DFT results

According to r2SCAN+rVV10, Fd-3m Pd13Te3(100) on P63/mmc PtSn(10-11) has an ideal work of separation (W_sep) of 2.79 J m-2, a minimum interfacial distance of 2.61 Å and a contact potential difference of -0.18 eV.